DFT results

HfBa2Si2O8 (#100) / MACE-MPA-0 (machine-learned potential) / lowest q = 0 optical phonon frequency ν_opt (minus sign if imaginary): 29.65 cm⁻¹
magnesium silicide (#225), in the Mg2Ge lattice / PET-OMat-S (machine-learned potential) / lowest q = 0 optical phonon frequency ν_opt (minus sign if imaginary): 250.2 cm⁻¹